Task: estimate the rev-vdW-DF2 result for the band of the skeletal bend at N bonded to two C and Hf (mixed with the skeletal bend at Hf bonded to two N and two O; one mode per cell) at the reacting site before the step (O)2Hf(NEtMe)2* + H2O → (O)2Hf(NEtMe)(OH)* + HNEtMe (earlier: Hf(NEtMe)4 binds at O-H and loses NEtMe as HNEtMe, then the grafted group loses NEtMe as HNEtMe to another O-H) on amorphous SiO2 surface model (OH coverage = 4.1 nm⁻²) (A_cell = 1.5 nm²) (remark: not checked against measurements; one small patch, and a learned potential made the glass).
Answer: integrated IR absorption intensity per cell, polarised along the surface normal 5.6 km/mol